{"formula": "the reaction SiH2I* → SiHI* + H* on Si/Ti-terminated Ti5Si3(0001)", "xc": "harmonic transition-state theory on rev-vdW-DF2", "remark": "this method missed its lab check on barriers; the program warned about an electronic state", "log10(kf/s⁻¹) at 200 °C": 9.4, "log10(kf/s⁻¹) at 300 °C": 10.1, "log10(kf/s⁻¹) at 400 °C": 10.5, "lg(k_rev/s⁻¹) at 300 °C, site-normalised, unit coverages": 2.6}
{"formula": "the reaction Si2Cl6* → SiCl2SiCl3* + Cl* on Si-terminated CoSi2(111) precovered with 3.4 acac per nm²", "case": "1.49 nm² cell, acac: acetylacetonate", "xc": "harmonic transition-state theory on r²SCAN+rVV10//rev-vdW-DF2", "remark": "the same calculation in rev-vdW-DF2 missed its lab check on clean surfaces' barriers; the surface itself rearranges; the layer rearranges into a lower form than its reference; the layer has a lower arrangement that the search missed; counts from the reactant's rearranged layer; the top may be too high, as its layer is in a higher form than the reactant's; the barrier may be too low, as DFT didn't follow the whole path; may be too fast, as any rise to the separated fragments isn't counted", "log10(kf/s⁻¹) at 200 °C": -8.1, "log10(kf/s⁻¹) at 300 °C": -4.5, "log10(kf/s⁻¹) at 400 °C": -1.9}
{"formula": "the reaction Rh(CO)2* → Rh(CO)* + CO* on Al/Rh-terminated RhAl(110) precovered with 5.9 Al(CH3) per nm²", "case": "1.01 nm² cell", "xc": "harmonic transition-state theory on optB88-vdW//rev-vdW-DF2", "remark": "the same calculation in rev-vdW-DF2 missed its lab check on clean surfaces' barriers; the saddle has no imaginary mode on a rigid slab", "log10(kf/s⁻¹) at 200 °C": 6.7, "log10(kf/s⁻¹) at 300 °C": 7.8, "log10(kf/s⁻¹) at 400 °C": 8.6}
{"formula": "the reaction HCOOH* → COOH* + H* on Ru(10-15) precovered with 1.8 (Cp) per nm²", "case": "1.69 nm² cell", "xc": "harmonic transition-state theory on optB88-vdW//rev-vdW-DF2", "remark": "the same calculation in rev-vdW-DF2 missed its lab check on clean surfaces' barriers; no saddle, as the path falls straight to the products", "log10(kf/s⁻¹) at 200 °C": 13.0, "log10(kf/s⁻¹) at 300 °C": 13.0, "log10(kf/s⁻¹) at 400 °C": 13.0, "lg(k_rev/s⁻¹) at 300 °C, site-normalised, unit coverages": 5.5}
{"formula": "reaction SiCl4* → SiCl3* + Cl* on Ni/Si-terminated NiSi(111) with 1.9 dmap (1-dimethylamino-2-propoxide) per nm² preadsorbed", "case": "1.54 nm² cell, dmap: 1-dimethylamino-2-propoxide", "xc": "harmonic transition-state theory on RPBE//rev-vdW-DF2", "remark": "the layer has a lower arrangement that the search missed; DFT didn't follow the whole path; may be too fast, as any rise to the separated fragments isn't counted; the reactant is unbound in this method, so this means little", "log10(kf/s⁻¹) at 200 °C": -2.7, "log10(kf/s⁻¹) at 300 °C": -0.1, "log10(kf/s⁻¹) at 400 °C": 1.8}
{"formula": "reaction Hf(NH3)CpCl3* → HfCpCl3* + NH3* on Hf/N-terminated HfN(100)", "xc": "harmonic transition-state theory on rev-vdW-DF2", "remark": "this method missed its lab check on barriers; an adsorbate's ring lies on the surface, and has nearly left its metal; the barrier may be far too high, as the path may not begin at the reactant's lowest pose", "log10(kf/s⁻¹) at 200 °C": 2.0, "log10(kf/s⁻¹) at 300 °C": 3.9, "log10(kf/s⁻¹) at 400 °C": 5.3}
{"formula": "the reaction RhCp(CO)2* → Rh(CO)2* + (Cp)* on Rh(211) precovered with 7.3 CO per nm²", "case": "1.78 nm² cell", "xc": "harmonic transition-state theory on RPBE//rev-vdW-DF2", "remark": "the barrier may be too high, as the path starts above the reactants' lowest state; may be too fast, as any rise to the separated fragments isn't counted", "log10(kf/s⁻¹) at 200 °C": 0.8, "log10(kf/s⁻¹) at 300 °C": 2.8, "log10(kf/s⁻¹) at 400 °C": 4.2, "log10 of the reactive sticking coefficient at 300 °C, neglecting site blocking by the layer": -15.3}
{"formula": "the reaction cyclo[C(CHCH2)CHCHCHCH]* → cyclo[C(CHCH2)CCHCHCH]* + H* on Al-terminated NiAl(100)", "xc": "harmonic transition-state theory on RPBE//rev-vdW-DF2", "log10(kf/s⁻¹) at 200 °C": -6.3, "log10(kf/s⁻¹) at 300 °C": -2.9, "log10(kf/s⁻¹) at 400 °C": -0.5, "lg(k_rev/s⁻¹) at 300 °C, site-normalised, unit coverages": -1.8}
{"formula": "IrCl(CO)3* dissociation to Ir(CO)3* and Cl* on the Al/Ir-terminated IrAl(110) surface at a preadsorbed CH3 coverage of 5.9 nm⁻²", "case": "slab area 1.02 × 10⁻¹⁴ cm² per cell", "xc": "harmonic transition-state theory on r²SCAN+rVV10//rev-vdW-DF2", "remark": "the same calculation in rev-vdW-DF2 missed its lab check on clean surfaces' barriers; the saddle has no imaginary mode on a rigid slab; may be too fast, as any rise to the separated fragments isn't counted", "log10(kf/s⁻¹) at 200 °C": 7.2, "log10(kf/s⁻¹) at 300 °C": 8.1, "log10(kf/s⁻¹) at 400 °C": 8.8, "log10 of the reactive sticking coefficient at 300 °C, neglecting site blocking by the layer": 0.0}
{"formula": "reaction Al(N(CH3)2)I2* → AlI2* + N(CH3)2* on Al/Cu-terminated η2-CuAl(001) (axes b < c < a)", "xc": "harmonic transition-state theory on r²SCAN+rVV10//rev-vdW-DF2", "remark": "the same calculation in rev-vdW-DF2 missed its lab check on barriers; the saddle has no imaginary mode on a rigid slab", "log10(kf/s⁻¹) at 200 °C": 1.8, "log10(kf/s⁻¹) at 300 °C": 3.9, "log10(kf/s⁻¹) at 400 °C": 5.4, "lg(k_rev/s⁻¹) at 300 °C, site-normalised, unit coverages": 8.8, "log10 of the reactive sticking coefficient at 300 °C": 0.0}
{"formula": "reaction Cu(dmap)2* → Cu(dmap)* + dmap* on Al-terminated θ-CuAl2(001) precovered with 16.4 H per nm²", "case": "1.83 nm² cell, dmap: 1-dimethylamino-2-propoxide", "xc": "harmonic transition-state theory on r²SCAN+rVV10//rev-vdW-DF2", "remark": "the same calculation in rev-vdW-DF2 missed its lab check on clean surfaces' barriers; the surface itself rearranges; a bond is so stretched that an adsorbate may be little more than its pieces; the layer rearranges into a higher form than its reference, and a lower one may exist; an adsorbed state may be short-lived; it may split as it lands; may include a further rebuilding of the surface; may be too fast, as any rise to the separated fragments isn't counted", "log10(kf/s⁻¹) at 200 °C": 7.0, "log10(kf/s⁻¹) at 300 °C": 8.0, "log10(kf/s⁻¹) at 400 °C": 8.8}
{"formula": "CH3CH2OH* → CH3CH2O* + H* on Mo(110) precovered with 2.9 (CH3)3CN/nm²", "case": "slab area 1.75 × 10⁻¹⁴ cm² per cell", "xc": "harmonic transition-state theory on optB88-vdW//rev-vdW-DF2", "remark": "the same calculation in rev-vdW-DF2 missed its lab check on clean surfaces' barriers", "log10(kf/s⁻¹) at 200 °C": 9.3, "log10(kf/s⁻¹) at 300 °C": 9.8, "log10(kf/s⁻¹) at 400 °C": 10.1, "lg(k_rev/s⁻¹) at 300 °C, site-normalised, unit coverages": -3.3}